{"compound": "KLiMnO2", "space_group": "C2/m", "method": "PBE+U", "largest local magnetic moment (spin contribution) [μ_B]": 4.460}
{"compound": "Fe3Co4", "space_group": "R-3m", "system": "ε = +2.4% along [11-20], all other strain components zero", "method": "optB88-vdW", "density of states within about 0.2 eV of the Fermi energy [states/eV per atom]": 1.627}